Calculated properties

A surface Mo atom (bonded to 2 O and 10 Mo, and to C of the adsorbate; 1.1 Å below the adsorbate-free surface's top heavy atom) beside the adsorbed product of the step InMe3 → InMe2* + Me* on half-monolayer (2×1) phase of O in triply coordinated sites on Mo(110) (coverage 0.89 per nm²) was studied in RPBE ΔSCF on r2SCAN+rVV10 geometries (remark: its lab check passed, but had no case like this; the product may have lower forms), where its EB(Mo 3d5/2) (EF = 0, calibrated to one experimental line) equals 228.31 eV and its molybdenum 3d5/2 core-electron binding energy shift (ΔCEBE) from the same level in the substrate equals 0.41 eV.